{"formula": "4H-silicon carbide", "case": "Pb at the Si position, 4H phase, 1×10^20 cm^-3 neutral defects on hexagonal Si sites, average over crystal directions", "xc": "r2SCAN + T-matrix and Boltzmann transport", "remark": "this method missed its lab check", "reduction of the lattice thermal conductivity at 300 K [%]": 68, "added thermal resistivity at 300 K [m K/kW]": 5.0}